compound & space group & method & absorption of a small sphere in water (400 to 700 nm) [μm²/μm³] & absorption of a small sphere in water (700 to 1350 nm) [μm²/μm³] \\
\hline
La2PdZn4Ge3 & P-4m2 & r2SCAN & 12 & 4.7 \\
Ca2Ir3Al9 & Cmcm & r2SCAN & 13 & 7.6 \\